According to MACE-MPA-0 (machine-learned potential), ScCu2AlO4 [P2/m] has a G_VRH of 58.22 GPa and a Young's modulus (Voigt–Reuss–Hill average) of 154.4 GPa.

According to MACE-MPA-0 (machine-learned potential), SrAlSn [P63/mmc] has a G_VRH of 28.35 GPa, a Young's modulus (Voigt–Reuss–Hill average) of 69.84 GPa, a second-order elastic constant C11 of 94.83 GPa, a second-order elastic constant C12 of 33.97 GPa, a second-order elastic constant C13 of 26.34 GPa and a second-order elastic constant C33 of 49.94 GPa.

At the Stillinger-Weber (force field) level, Hg2ZnTe3 [I-4m2] shows a G_VRH of 15.85 GPa, a Young's modulus (Voigt–Reuss–Hill average) of 42.62 GPa, a second-order elastic constant C11 of 72.32 GPa, a second-order elastic constant C12 of 29.73 GPa, a second-order elastic constant C13 of 36.44 GPa and a second-order elastic constant C33 of 61.08 GPa.

According to MACE-MPA-0 (machine-learned potential), TaTiMo2 [Cmm2] has a G_VRH of 66.78 GPa, a Young's modulus (Voigt–Reuss–Hill average) of 180.4 GPa, a VRH Poisson's ratio of 0.350, an isotropic aggregate VP of 5.247 km s⁻¹, an isotropic aggregate VS of 2.518 km s⁻¹ and a Debye characteristic temperature from elastic data of 330.5 K.

At the PET-OMat-S (machine-learned potential) level, InGaAlSb3 [P3m1] shows a G_VRH of 22.39 GPa, a Young's modulus (Voigt–Reuss–Hill average) of 57.05 GPa, a second-order elastic constant C11 of 74.60 GPa, a second-order elastic constant C12 of 27.17 GPa, a second-order elastic constant C13 of 22.78 GPa and a second-order elastic constant C33 of 84.05 GPa.

According to MACE-MPA-0 (machine-learned potential), ScInO3 [R3c] has a G_VRH of 71.38 GPa, a Young's modulus (Voigt–Reuss–Hill average) of 186.7 GPa, a second-order elastic constant C11 of 274.4 GPa, a second-order elastic constant C12 of 134.2 GPa, a second-order elastic constant C13 of 103.9 GPa and a second-order elastic constant C33 of 234.2 GPa.

At the SevenNet-0+D3(BJ) (machine-learned potential) level, MnCl2 [P42/nmc] (remark: not the ground state; doubtful: it relaxed to a cell whose proportions differ from the given one's by over 8%) shows a G_VRH of 6.07 GPa, a Young's modulus (Voigt–Reuss–Hill average) of 16.54 GPa, a second-order elastic constant C11 of 37.95 GPa, a second-order elastic constant C12 of 11.25 GPa, a second-order elastic constant C13 of 15.50 GPa and a second-order elastic constant C33 of 23.17 GPa.

At the MACE-MPA-0 (machine-learned potential) level, Pb3STe2 [I4/mmm] shows a G_VRH of 19.70 GPa, a Young's modulus (Voigt–Reuss–Hill average) of 50.47 GPa, a second-order elastic constant C11 of 62.96 GPa, a second-order elastic constant C12 of 36.26 GPa, a second-order elastic constant C13 of 14.14 GPa and a second-order elastic constant C33 of 90.33 GPa.